Within DFT (r2SCAN), AgScP₂O₇ (C2) (T = 600 K) is found to have a median free path (heat carriers) of 1.5 nm, a median speed (heat carriers) of 2.5 km/s and a median lifetime (heat carriers) of 0.59 ps. ilmenite-type TiSnO₃ was studied in r2SCAN and r2SCAN+rVV10, where its electronic permittivity equals 5.72, its ionic permittivity equals 17.1, its refractive index equals 2.39, its birefringence equals 0.218, its reflectance below the gap equals 0.168 and its electronic polarisability equals 11.1 Å³ per formula unit.